Calculated properties

Q: What does LAK on r2SCAN geometries give for an In atom (neighbours O at 2.01, 2.05, 2.06 and 2.06 Å; nearest metal Ga at 3.16 Å; 3.16 Å from the defect) at an O vacancy (charge +1; the missing O was bonded to 1 In and 1 Ga; nearest metals Ga at 1.9 Å, In at 1.9 Å, In at 3.2 Å, Zn at 3.5 Å and Zn at 3.9 Å) in underdense amorphous InGaZnO4 of density 4.75 g/cm³ (remark: a learned potential made the glass; this form is never the stable one in HSE06)?
A: The site-projected s spin magnetisation (PAW sphere) is -0.001 electrons, the p contribution to the atom's net spin in its projector augmented-wave (PAW) sphere is -0.001 electrons and the atomic d spin population ρd within the PAW radius is 0.000 electrons.